DFT results

1. a free-standing (010) film of 6 cation layers cut from polar orthorhombic (Pca21) ZrO2, polar axis c, 2×1 cell, bare, doped with 1 Si for Zr per 54 Å² cell, dopants in the second cation layer: PBEsol on r²SCAN+rVV10 geometries (remark: the same calculation in r2SCAN+rVV10 missed its lab check) Si segregation energy relative to the slab centre (negative if favourable) -0.149 eV per Si
2. I41/amd TiO2 (anatase) as a freestanding (101) slab 6 cation layers thick, 2×1 cell, bare, 1 Si_Ti per 39 Å² cell, dopants in the second cation layer: r²SCAN on r²SCAN+rVV10 geometries (remark: the same calculation in r2SCAN+rVV10 missed its lab check) Si segregation energy relative to the slab centre (negative if favourable) -0.077 eV per Si